Mg10O13V2 (space group P-1, No. 2) by r2SCAN meta-GGA => density ρ 3.83 g/cm³, signed distance to the hull of all other phases (positive above) 30 meV per atom, crystal binding energy relative to isolated atoms 5.42 eV per atom
InAlO3 (space group Pnma) by r2SCAN meta-GGA => density ρ 6.45 g/cm³, signed distance to the hull of all other phases (positive above) 48 meV per atom, crystal binding energy relative to isolated atoms 5.43 eV per atom
CdCu2O4Zr (space group P2/c, No. 13) by r2SCAN meta-GGA => density ρ 5.79 g/cm³, signed distance to the hull of all other phases (positive above) 73 meV per atom, crystal binding energy relative to isolated atoms 5.08 eV per atom
MoPd2S16W3Zn2 (space group Cmm2, No. 35) by r2SCAN+rVV10 => density ρ 4.05 g/cm³, signed distance to the hull of all other phases (positive above) 236 meV per atom, crystal binding energy relative to isolated atoms 4.34 eV per atom
La2Se2S (space group Pnma) by r2SCAN+rVV10 => density ρ 5.74 g/cm³, signed distance to the hull of all other phases (positive above) 28 meV per atom, crystal binding energy relative to isolated atoms 5.78 eV per atom
Mg3N3Sc (space group P6_3/mmc, No. 194) by r2SCAN meta-GGA => density ρ 3.14 g/cm³, signed distance to the hull of all other phases (positive above) 95 meV per atom, crystal binding energy relative to isolated atoms 4.55 eV per atom
Sr4PdSe3 (space group Pm-3m) by r2SCAN+rVV10 => density ρ 4.77 g/cm³, signed distance to the hull of all other phases (positive above) 80 meV per atom, crystal binding energy relative to isolated atoms 4.40 eV per atom
RhTe6Zr2 (space group C2/m, No. 12) by r2SCAN meta-GGA => density ρ 6.27 g/cm³, signed distance to the hull of all other phases (positive above) 59 meV per atom, crystal binding energy relative to isolated atoms 4.19 eV per atom, total density of states (TDOS) at EF 0.24 per eV per atom
SnW2 (space group P4/nmm, No. 129) by r2SCAN meta-GGA => density ρ 14.00 g/cm³, crystal binding energy relative to isolated atoms 6.08 eV per atom, total density of states (TDOS) at EF 0.53 per eV per atom
Cs2Mg2S3 (space group C2/m, No. 12) by r2SCAN+rVV10 => density ρ 3.11 g/cm³, signed distance to the hull of all other phases (positive above) 65 meV per atom, crystal binding energy relative to isolated atoms 3.60 eV per atom
AgO6Sb2 (space group C2/c, No. 15) by r2SCAN meta-GGA => density ρ 6.41 g/cm³, signed distance to the hull of all other phases (positive above) 22 meV per atom, crystal binding energy relative to isolated atoms 3.96 eV per atom
epsilon-NiIn (space group P6/mmm) by r2SCAN meta-GGA => density ρ 8.46 g/cm³, signed distance to the hull of all other phases (positive above) -33 meV per atom, crystal binding energy relative to isolated atoms 3.75 eV per atom, total density of states (TDOS) at EF 0.42 per eV per atom
Co3Ni2Pt (space group C2, No. 5) by r2SCAN meta-GGA => density ρ 11.72 g/cm³, signed distance to the hull of all other phases (positive above) 38 meV per atom, crystal binding energy relative to isolated atoms 4.91 eV per atom, total density of states (TDOS) at EF 0.59 per eV per atom
C8Ge2W2Zr7 (space group P6_3/mmc, No. 194) by DFT-LDA => density ρ 8.39 g/cm³, signed distance to the hull of all other phases (positive above) 74 meV per atom, total density of states (TDOS) at EF 0.35 per eV per atom
N5NaSc2Ta2 (space group R-3m, No. 166) by r2SCAN+rVV10 => density ρ 8.05 g/cm³, signed distance to the hull of all other phases (positive above) 66 meV per atom, crystal binding energy relative to isolated atoms 6.64 eV per atom, total density of states (TDOS) at EF 0.29 per eV per atom
CuKP2S6 (space group I4/mcm, No. 140) by r2SCAN meta-GGA => density ρ 2.42 g/cm³, signed distance to the hull of all other phases (positive above) 58 meV per atom, crystal binding energy relative to isolated atoms 3.42 eV per atom
O20Sn3Ta7 (space group C2/c, No. 15) by r2SCAN meta-GGA => density ρ 8.34 g/cm³, signed distance to the hull of all other phases (positive above) 37 meV per atom, crystal binding energy relative to isolated atoms 6.82 eV per atom, total density of states (TDOS) at EF 0.17 per eV per atom
AgPS3 (space group C2/m, No. 12) by r2SCAN+rVV10 => density ρ 3.72 g/cm³, signed distance to the hull of all other phases (positive above) -1 meV per atom, crystal binding energy relative to isolated atoms 3.43 eV per atom
Ni9CdInSnN3 (space group P3m1) by r2SCAN meta-GGA => density ρ 8.99 g/cm³, signed distance to the hull of all other phases (positive above) 10 meV per atom, crystal binding energy relative to isolated atoms 4.30 eV per atom, total density of states (TDOS) at EF 0.34 per eV per atom
Bi2Cu5Ni2Sn6 (space group P-3m1, No. 164) by r2SCAN meta-GGA => density ρ 8.89 g/cm³, crystal binding energy relative to isolated atoms 3.54 eV per atom, total density of states (TDOS) at EF 0.34 per eV per atom
Ba5Ta4O14 (space group C2/m) by r2SCAN meta-GGA => density ρ 7.81 g/cm³, signed distance to the hull of all other phases (positive above) 74 meV per atom, crystal binding energy relative to isolated atoms 6.72 eV per atom
Mn3O8V3 (space group P1, No. 1) by r2SCAN meta-GGA => density ρ 4.83 g/cm³, signed distance to the hull of all other phases (positive above) 31 meV per atom, crystal binding energy relative to isolated atoms 5.66 eV per atom
HfN3Ti2 (space group P-3m1, No. 164) by r2SCAN meta-GGA => density ρ 8.55 g/cm³, signed distance to the hull of all other phases (positive above) 37 meV per atom, crystal binding energy relative to isolated atoms 6.91 eV per atom, total density of states (TDOS) at EF 0.36 per eV per atom
Ge7In7LiO28S (space group P1, No. 1) by r2SCAN meta-GGA => density ρ 5.33 g/cm³, signed distance to the hull of all other phases (positive above) 50 meV per atom, crystal binding energy relative to isolated atoms 4.67 eV per atom
Cu2Ge3O8 (space group C2/m) by r2SCAN+U+rVV10 => density ρ 5.68 g/cm³, signed distance to the hull of all other phases (positive above) 64 meV per atom
Co2NiSn3 (space group Cmmm, No. 65) by r2SCAN meta-GGA => density ρ 8.66 g/cm³, signed distance to the hull of all other phases (positive above) 36 meV per atom, crystal binding energy relative to isolated atoms 4.02 eV per atom, total density of states (TDOS) at EF 0.31 per eV per atom
Ni3Si6Y2 (space group P-3m1, No. 164) by r2SCAN meta-GGA => density ρ 5.10 g/cm³, signed distance to the hull of all other phases (positive above) 73 meV per atom, crystal binding energy relative to isolated atoms 5.24 eV per atom, total density of states (TDOS) at EF 0.20 per eV per atom
HgPd3 (space group I4/mmm, No. 139) by r2SCAN meta-GGA => density ρ 13.39 g/cm³, signed distance to the hull of all other phases (positive above) -17 meV per atom, crystal binding energy relative to isolated atoms 3.36 eV per atom, total density of states (TDOS) at EF 0.56 per eV per atom
Bi2Cu4O6Y3 (space group P-3m1, No. 164) by r2SCAN meta-GGA => density ρ 6.66 g/cm³, crystal binding energy relative to isolated atoms 5.30 eV per atom, total density of states (TDOS) at EF 0.102 per eV per atom
C6KSiSrZn (space group P-6m2, No. 187) by r2SCAN meta-GGA => density ρ 3.08 g/cm³, signed distance to the hull of all other phases (positive above) 36 meV per atom, crystal binding energy relative to isolated atoms 5.60 eV per atom, total density of states (TDOS) at EF 0.22 per eV per atom
CoNi2Si3 (space group Cmmm, No. 65) by r2SCAN meta-GGA => density ρ 5.82 g/cm³, signed distance to the hull of all other phases (positive above) 106 meV per atom, crystal binding energy relative to isolated atoms 5.03 eV per atom, total density of states (TDOS) at EF 0.35 per eV per atom
AsFe5Te3 (space group P4mm, No. 99) by r2SCAN meta-GGA => density ρ 6.56 g/cm³, signed distance to the hull of all other phases (positive above) 62 meV per atom, crystal binding energy relative to isolated atoms 3.72 eV per atom, total density of states (TDOS) at EF 0.40 per eV per atom